Simulation summary

cubic CdS [F-43m] by GGA-PBEsol => D<sub>calc</sub> 4.835 g/cc, mean nearest-neighbour (NN) spacing 2.526 Å, lattice constant a 5.833 Å, average Cd-site bond length (4 nearest neighbors) 2.526 Å [lab value: density 4.82 g/cm³ (cubic), a = 5.82 Å (zincblende, 300 K)]
orthorhombic B<sub>2</sub>Al<sub>3</sub>P<sub>2</sub>As<sub>3</sub> [Imm2] by GGA-PBEsol => D<sub>calc</sub> 3.591 g/cc, mean nearest-neighbour (NN) spacing 2.222 Å, lattice constant a 3.643 Å, unit cell dimension b 3.644 Å, cell length c 27.12 Å, average B-site bond length (4 nearest neighbors) 2.129 Å
monoclinic Ga<sub>2</sub>TeSe [Cm] by PBE+D3(BJ) => D<sub>calc</sub> 5.267 g/cc, mean nearest-neighbour (NN) spacing 2.506 Å, lattice constant a 20.37 Å, unit cell dimension b 3.936 Å, cell length c 8.444 Å, conventional unit-cell parameter β 104.8 degrees
tetragonal Sr<sub>2</sub>ZrTiO<sub>6</sub> (strontium zirconium titanium oxide) [P4mm] by GGA-PBE => D<sub>calc</sub> 5.032 g/cc, mean nearest-neighbour (NN) spacing 2.118 Å, lattice constant a 4.047 Å, cell length c 8.268 Å